DFT results

CuMgFeO3 (space group C2/m) | r2SCAN+U | largest atomic moment 3.84 μB | magnetisation 0.00 T | lead of parallel spins over the best other order -95 meV per magnetic atom
NiTiSiO5 (space group P-1) | r2SCAN+U | largest atomic moment 1.69 μB | magnetisation 0.00 T | lead of parallel spins over the best other order -1 meV per magnetic atom